Calculations on a Zn atom (bonded to 3 O; to 4 O without the defect; 2.49 Å from the defect) at an O vacancy (charge 0; the missing O was bonded to 1 In, 1 Ga and 2 Zn; nearest metals Ga at 1.7 Å, In at 1.8 Å, Zn at 2.5 Å, Zn at 2.6 Å and Ga at 3.4 Å) in amorphous InGaZnO4 (cooled at 270 K/ps) with HSE06 on r²SCAN geometries (remark: such values missed their lab check; a learned potential made the glass) yield a quadrupole coupling C_Q of ⁶⁷Zn of 48.4 MHz.